Formula & Space group & Theory & Remark & Result \\
\hline
InPS4 & I-4 & r²SCAN & signs depend on the cell's orientation & ionic contribution to the Pockels coefficient r41 1.26 pm/V; ionic contribution to the Pockels coefficient r13 1.02 pm/V; ionic contribution to the Pockels coefficient r63 1.03 pm/V; ionic contribution to the Pockels coefficient r51 0.53 pm/V \\
CdS & P6_3mc, hexagonal & r2SCAN and r2SCAN+rVV10 & signs depend on the cell's orientation & ionic contribution to the Pockels coefficient r33 -1.33 pm/V; ionic contribution to the Pockels coefficient r13 0.67 pm/V; ionic contribution to the Pockels coefficient r51 0.63 pm/V \\
GaP & - & r²SCAN & signs depend on the cell's orientation & ionic contribution to the Pockels coefficient r41 0.52 pm/V \\
Na3AsS3 & P213 & r²SCAN & signs depend on the cell's orientation & ionic contribution to the Pockels coefficient r41 0.38 pm/V \\
sodalite-type Sr4Al6O12Se & - & r²SCAN & signs depend on the cell's orientation & ionic contribution to the Pockels coefficient r41 0.59 pm/V \\
Cu2Al2Se3S & C2, monoclinic & r²SCAN & signs depend on the cell's orientation & ionic contribution to the Pockels coefficient r63 -0.40 pm/V; ionic contribution to the Pockels coefficient r52 -0.35 pm/V; ionic contribution to the Pockels coefficient r43 -0.44 pm/V; ionic contribution to the Pockels coefficient r41 -0.26 pm/V; ionic contribution to the Pockels coefficient r12 0.60 pm/V; ionic contribution to the Pockels coefficient r32 -0.37 pm/V \\
Ga7S10 & R32 & r²SCAN & signs depend on the cell's orientation & ionic contribution to the Pockels coefficient r11 -0.07 pm/V; ionic contribution to the Pockels coefficient r41 0.36 pm/V \\
Li7NbO6 & R3, rhombohedral & r²SCAN & signs depend on the cell's orientation & ionic contribution to the Pockels coefficient r22 0.57 pm/V; ionic contribution to the Pockels coefficient r33 0.76 pm/V; ionic contribution to the Pockels coefficient r51 0.45 pm/V; ionic contribution to the Pockels coefficient r41 -0.23 pm/V; ionic contribution to the Pockels coefficient r11 0.03 pm/V; ionic contribution to the Pockels coefficient r13 0.06 pm/V \\
MgCd3Te4 & I-42m & r2SCAN and r2SCAN+rVV10 & signs depend on the cell's orientation & ionic contribution to the Pockels coefficient r63 -0.76 pm/V; ionic contribution to the Pockels coefficient r41 -0.71 pm/V \\
CaSn3S4 & Pm & r2SCAN and r2SCAN+rVV10 & signs depend on the cell's orientation & ionic contribution to the Pockels coefficient r62 -8.92 pm/V; ionic contribution to the Pockels coefficient r11 -8.03 pm/V; ionic contribution to the Pockels coefficient r53 -3.50 pm/V; ionic contribution to the Pockels coefficient r21 -3.42 pm/V; ionic contribution to the Pockels coefficient r51 1.33 pm/V; ionic contribution to the Pockels coefficient r33 5.46 pm/V \\
In2AlP3 & I-4m2 & r²SCAN & signs depend on the cell's orientation & ionic contribution to the Pockels coefficient r51 0.39 pm/V; ionic contribution to the Pockels coefficient r13 0.55 pm/V \\
Zn2AlO2N & Cmc21 & r²SCAN & signs depend on the cell's orientation & ionic contribution to the Pockels coefficient r33 -0.32 pm/V; ionic contribution to the Pockels coefficient r13 0.82 pm/V; ionic contribution to the Pockels coefficient r51 0.36 pm/V; ionic contribution to the Pockels coefficient r23 0.52 pm/V; ionic contribution to the Pockels coefficient r42 0.28 pm/V \\